Crystal & Symmetry & Case & Functional & Remark & Peak photon energy emitted if electron capture by the +1 charge state is radiative [eV] \\
\hline
ordered Mg$_{0.75}$Cd$_{0.25}$Te & P-43m & Pd$_\text{i}$, ordered alloy & r2SCAN+rVV10 with HSE06 band edges & a lower state may be missing; such peaks were too low in GaN & 1.94 \\